We ran r²SCAN on Mg2Si2PSbAs2 in C2, No. 5 and found that its formation energy is -0.4 eV/atom.
We ran SOGGA on In5GaAs2Sb4 in C2, No. 5 and found that its formation energy is -0.1 eV/atom.
We ran SCAN+rVV10 on Ti3In2 in R-3m, No. 166 (remark: doubtful) and found that its formation energy is -0.3 eV/atom.
We ran vdW-DF-C09 on Hg3Zn2Al in Cmmm, No. 65 (remark: doubtful: it relaxed to a cell whose proportions differ from the given one's by over 8%) and found that its formation energy is -0.1 eV/atom.
When Ga2S2Se in I41md is calculated with r²SCAN, the formation energy is -0.8 eV/atom.
We ran GGA-PBEsol on LaMg2Si2 in I4/mmm, No. 139 and found that its formation energy is -0.5 eV/atom.
We ran r²SCAN+rVV10 on LiAuAs2 in C2/m (remark: doubtful: it includes the strain energy of another functional's geometry) and found that its formation energy is -0.3 eV/atom.
When TaWV2S8 in P3m1, No. 156 is calculated with rVV10, the formation energy is -1.0 eV/atom.
When Zn5SSe4 in R3m is calculated with SevenNet-l3i5+D3(BJ) (machine-learned potential), the formation energy is -0.7 eV/atom.
We ran r²SCAN on Mo3As2P in P-62c, No. 190 and found that its formation energy is -0.4 eV/atom.
We ran r²SCAN on Mg2Zn2S3Te in Cmmm and found that its formation energy is -1.0 eV/atom.
When TiPt3S3Se5 in Pm, No. 6 is calculated with r²SCAN+D3(BJ), the formation energy is -0.7 eV/atom.
We ran PET-MAD-S 1.6+D3(BJ) (machine-learned potential) on PoSe2 in C2/m, No. 12 and found that its formation energy is 0.0 eV/atom.
We ran DFT-LDA on Na2PbSe2O8 in R-3m, No. 166 and found that its formation energy is -1.2 eV/atom.
When AgHg2GaTe4 in I-42m is calculated with BEEF-vdW, the formation energy is -0.2 eV/atom.
We ran DFT-LDA on ZrNbGeS6 in P3m1, No. 156 and found that its formation energy is -1.1 eV/atom.